{"formula": "a-SiN:H ([H] = 20 at.%, cell composition Si₄₄N₆₂H₂₆)", "case": "reaction Si-H + NH3 → Si-NH2 + H2 of one molecule with one Si-H bond, at one 1.48 Å bond picked as typical, with the attacked Si bonded to H at 1.48, N at 1.73, N at 1.74 and N at 1.81 Å, and the leaving H to 1 Si", "xc": "r²SCAN+rVV10", "remark": "barely checked against measurements; the glass is a bond-switching model; probably about 0.2 eV too low, to judge by coupled cluster on molecules", "ΔE‡ relative to the molecule's lowest minimum beside the bond [eV]": 2.02}
{"formula": "the reaction SiHCH3* → SiCH3* + H* on Si-terminated TaSi2(10-12)", "xc": "RPBE//rev-vdW-DF2", "remark": "not checked against measurements; the surface itself rearranges", "reaction energy E_rxn, non-interacting separate adsorbates [eV]": -0.17}
{"formula": "ordered Hf₀.₅Zr₀.₅O₂", "sg": "Pc, monoclinic", "case": "complex formed by a carbon-for-oxygen substitution and an oxygen-site vacancy, an ordered alloy, in its lowest form at each charge", "xc": "hybrid DFT (HSE06)", "remark": "its two charges lie on unlike sites or axes; not checked against measurements", "ε(+2/0) − Ev [eV]": 2.96, "rate of change with pressure of ET − EV for the (+2/0) level [meV/GPa]": 1, "pressure dependence of the (+2/0) level depth below EC, d(EC − ET)/dP [meV/GPa]": 10}
{"formula": "N occupying the oxygen site in amorphous 2:3:1 In-Ga-Zn oxide", "case": "at an O site originally bonded to Ga at 1.84 Å, Ga at 1.85 Å, In at 2.16 Å, Fermi level at the conduction band minimum, against ½N2 and ½O2", "xc": "DD-PBE0", "remark": "a learned potential made the glass; not checked against measurements, and a related check on crystals missed; one site in one model", "ΔEf (charge +1) [eV]": 6.96, "ΔEf (charge -1) [eV]": 3.31}
{"formula": "rutile GeO2", "sg": "P42/mnm", "case": "interstitial H, charge +1, Cs symmetry, local vibrational mode: the 3rd highest of 4, a bend or wag of H across its bond to O", "xc": "RPBE at r²SCAN's lattice", "ω_harm [cm⁻¹]": 959}
{"formula": "the aqueous conversion of [Ta(C4H5NO4)(OH)3] (distorted octahedral, singlet, ligand bound by 1 amine N and 2 carboxyl O) to [Ta(C4H6NO4)(OH)4] (octahedral, singlet, ligand bound by 2 carboxyl O, protonated at amine N)", "case": "balanced by liquid water; ligand, in any protonation state: L-aspartate", "xc": "ωB97M-V/SMD//B3LYP-D4 with no outer waters", "remark": "not checked against measurements", "Gibbs energy change under standard-state conditions at 25 °C [kJ/mol]": 18.3}
{"formula": "gas-phase reaction GaMe(NH2)2 → Ga(NH2)2 + Me", "xc": "a collision-limit estimate on CCSD(T)//PBE0-D3(BJ)", "remark": "not checked against measurements; a structure keeps a stray imaginary mode", "common logarithm of an upper bound on the high-pressure-limit rate constant in s⁻¹ at 200 °C": -19.3, "common logarithm of an upper bound on the high-pressure-limit rate constant in s⁻¹ at 300 °C": -12.9, "common logarithm of an upper bound on the high-pressure-limit rate constant in s⁻¹ at 400 °C": -8.4}
{"formula": "Ge(OH)₃-SiH₃ + H₂O₂ reaction in water (Ge–Si bond oxidation, cluster model of SiGe)", "case": "3 further explicit waters, etchant at 1 mol/L, multistep oxidation", "xc": "PBE0-D3(BJ)/SMD//B3LYP-D4", "remark": "this method missed its lab check", "Gibbs energy of the third intermediate relative to the separated reactants (with the bond broken and nothing in its place, 25 °C) [kJ/mol]": 33.2, "Gibbs energy of the fourth intermediate relative to the separated reactants (with the bond broken and nothing in its place, 25 °C) [kJ/mol]": -12.6, "Gibbs energy of the fifth transition state relative to the separated reactants (Ge-O forms, O-O breaks and H transfer, 25 °C) [kJ/mol]": 65.1, "ΔG(separated reactants → product complex) at 25 °C [kJ/mol]": -412.3}